DFT results

| Formula | Case | Method | Remark | Result |
|---|---|---|---|---|
| rhombohedral GeTe | O-for-Te substitution (OTe) | r2SCAN+rVV10 with HSE06 band edges | a lower state may be missing; a further charge may be stable; this method missed its lab check | lowest stable defect charge state -2 e |
| rearranged, initially bare monoclinic HfO2(001) surface at an adsorbed HBr coverage of 0.9 nm⁻² | 1.05 nm² surface cell | r2SCAN+rVV10 | - | ΔV_vac relative to the unmodified surface, referenced to the bulk-like potential in the slab interior -0.28 eV |
| the gas-phase dissociative ionization e⁻ + Ti(NH2)3 → Ti(NH2)2⁺ + NH2 + 2 e⁻ | - | r2SCAN-D4//ωB97X-D3(BJ) | not checked against measurements | thermodynamic threshold energy at 0 K 10.37 eV |
| Al substituting for Ir at the asymmetric 52.2° grain boundary (3 -4 0)/(2 -11 10) (Σ75) in CsCl-type IrAl | lowest arrangement found, 5.95 antisite atoms per nm² | DFT-PBEsol | not checked against measurements; a lower structure may exist | mean E_seg per antisite atom (vs. substitutional site in bulk IrAl, negative = bound) -1.79 eV |